* β-Si3N4, N-site O paired with the N vacancy (ON–VN), charge -1, spin 1/2, on the N site with 3 Si at a mean 1.73 Å and the N site with 3 Si at a mean 1.74 Å, about Cs symmetry, nucleus: Si with 3 N at 1.73 to 1.78 Å and 1 Si at 2.33 Å, 2.33 Å from the atom with the most spin, mean of 2 alike: HSE (remark: the isotropic part lacks core polarization) isotropic HFCC of ²⁹Si 34.3 MHz, axial spin-dipolar term b of the ²⁹Si A-tensor (A∥ = a_iso + 2b) -2.95 MHz
* H scission step SiH3OC(CH3)(CHC(CH3)(O))* → SiH2OC(CH3)(CHC(CH3)(O))* + H* on the (111) facet of Ir: r²SCAN+rVV10//rev-vdW-DF2 (remark: the same calculation in rev-vdW-DF2 missed its lab check; the barrier may be far too high, as the path may not begin at the reactant's lowest pose; it probably has a faster way to split; no saddle was found on the path; further bonds break past the saddle) maximum energy along the proposed reaction path, relative to the gas-phase reactant -1.15 eV
* hcp Ru(10-10) roughened by a half-monolayer strip of its own atoms between two straight steps, cut with its top layer 0.78 Å above the next, steps about 12.8 Å apart, 69 Å² surface cell: r²SCAN + Boltzmann transport (remark: this method missed its lab check) fraction of drift momentum lost in surface scattering, 1 - p (0 if specular) 0.564, ⟨Δρ·d⟩ per surface, average over current directions, thick film 3.82 μΩ cm nm, Δρ·d per surface (thick-film limit, current along [1-210], parallel to the steps) 3.66 μΩ cm nm, per-surface coefficient of the 1/thickness term in thick-film resistivity along [0001], across the steps 3.95 μΩ cm nm
* Mo (Im-3m, #229), freestanding 0.95 nm (100) film, 6 atomic layers, 300 K, current along [011]: RPBE on rescaled r²SCAN geometries (remark: not checked against measurements) ballistic conductance per unit width 11.1 G₀/nm, G_ballistic/A 0.906 ×10¹⁵ S/m², (G_bal/A)/(G_bal/A)_bulk 0.776, relative conductivity σ/σ_bulk (constant-τ approximation, same τ for both) 0.415
* α-cristobalite SiO2(101) with 4.9 single silanols per nm², etch step (*O)2SiF2 + H2O(g) → (*O)SiF2(OH) + *OH (H2O breaking the Si-O back bond; once the site has reacted with 1 HF), 1.63 nm² cell: RPBE//r²SCAN+rVV10 (remark: r2SCAN+rVV10 missed its lab check on barriers; a higher saddle may lie on the way) forward activation barrier starting from the adsorbed reactant 1.51 eV, saddle-point energy relative to the separated reactants 1.15 eV, energy barrier for the back reaction 0.85 eV
* gaseous Co(SiCl3)(CO)⁻, doublet, anion of: carbonyl(trichlorosilyl)cobalt: ωB97X-D3(BJ) Co Hirshfeld charge -0.15 e, Hirshfeld charge on the trichlorosilyl ligand -0.57 e, Hirshfeld fragment charge of CO -0.27 e, Hirshfeld spin on Co 1.24, Hirshfeld spin population on the trichlorosilyl ligand 0.00, Hirshfeld N_α − N_β for the carbonyl ligand -0.24
* SiH3Cl adsorbed on Si-terminated PtSi(011) (axes b < a < c): rev-vdW-DF2 intra-adsorbate Si–H bond length 1.49 Å, intra-adsorbate Si–Cl bond length 2.08 Å
* the aqueous cleavage of the Ge-H bond of GeH3-H by F⁻, 3 further explicit waters, etchant at 1 mol/L, direct path with no adduct: PBE0-D3(BJ)/SMD//B3LYP-D4 (remark: this method missed its lab check; the change with temperature is unreliable; ωB97M-V's barriers for Ge and SiGe are far above those from measured etch rates) log10 k (Eyring, per bond, k in s⁻¹, 80 °C, 1 M etchant) -12.2
* monoclinic HfO2 (P2_1/c, #14), Hf vacancy (VHf), net spin 1 μB at charge -3 and 0 μB at charge -4: DD-r²SCAN (remark: one charge is never the lowest (negative U); the carrier changes its orbital on the way; such barriers missed their lab check, and real ones can be far lower) classical barrier for electron capture at charge state -3 (configuration-coordinate diagram) 0.94 eV, Marcus-theory energy barrier to electron capture, initial charge -3 1.08 eV
* Ta adatom on Co(0001): r²SCAN+rVV10 (remark: this method missed its lab check on barriers) minimum activation energy for surface diffusion by hopping 0.237 eV
* fully H-covered Si(111) surface (one terminal H per first-layer Si), band of the symmetric Hf-Cl stretch of Cl bonded to Hf (one mode per cell) at the reacting site after the step Si-H* + HfCl4 → Si-HfCl3* + HCl, 1.2 nm² cell: rev-vdW-DF2 (remark: the product may have lower forms) mean bond length ⟨r⟩ of the stretching bonds 2.307 Å
* polar orthorhombic (Pca21) Hf0.5Zr0.5O2 with La on 6.25% of the cation sites and Ta on 6.25% of the cation sites, stress-free, one quasi-random Hf14Zr14La2Ta2O64 cell: r²SCAN mean strain-clamped static permittivity, electronic plus ionic 25.8, κ along the long axis a (static, fixed strain) 22.0, ε_22(0), electronic plus ionic, at fixed strain 28.5, low-frequency dielectric constant along [001], the polar axis, at constant strain 26.8
* gas-phase silylation Ir(EtCp)(chd) + SiH4 → Ir(SiH3)(chd) + EtCpH, EtCpH: 1-ethylcyclopentadiene, chd: 1,3-cyclohexadiene: ωB97M-V//ωB97X-D3(BJ) (remark: not checked against measurements) ΔH of reaction at 298 K 216.0 kJ mol⁻¹, free enthalpy of reaction Δ_rG at 100 °C and 1 bar 193.2 kJ mol⁻¹, free enthalpy of reaction Δ_rG at 200 °C and 1 bar 187.1 kJ mol⁻¹, free enthalpy of reaction Δ_rG at 300 °C and 1 bar 180.9 kJ mol⁻¹, free enthalpy of reaction Δ_rG at 400 °C and 1 bar 174.8 kJ mol⁻¹
* gaseous MeNHNH2, name: methylhydrazine: ωB97X-D3(BJ) length of the shortest C-H bond 1.093 Å, maximum bond length d_max(C–H) 1.103 Å, C–N bond length 1.453 Å, length of the shortest N-H bond 1.011 Å, maximum bond length d_max(N–H) 1.020 Å, N–N interatomic distance 1.418 Å
* am-InGaZnO4, O atom (bonded to 1 In, 1 Ga and 2 Zn; to 1 In and 2 Zn without the defect; 3.66 Å from the defect) at interstitial H (charge -1; as a hydroxyl; nearest metals Zn at 2.6 Å, Zn at 2.7 Å, In at 2.7 Å, Ga at 3.1 Å and Ga at 3.3 Å): r²SCAN (remark: not checked against measurements; a learned potential made the glass; metals trap two of the electrons, and in HSE06 such forms are almost never as stable as charge +1; includes a lasting rearrangement of the glass; without the cell's charged background, about 0.2 eV higher per unit of positive charge; with the core hole its sign may differ) O 1s binding energy shift in the initial-state approximation, relative to the O mean in the pristine film -0.20 eV, ΔE_B(O 1s, initial state) with respect to the same site in the defect-free cell 0.30 eV
* zinc blende AlN with Zn on 8.33% of the cation sites and Hf on 8.33% of the cation sites, stress-free, one quasi-random Al40Zn4Hf4N48 cell: r²SCAN+rVV10 volume/cation 21.73 Å^3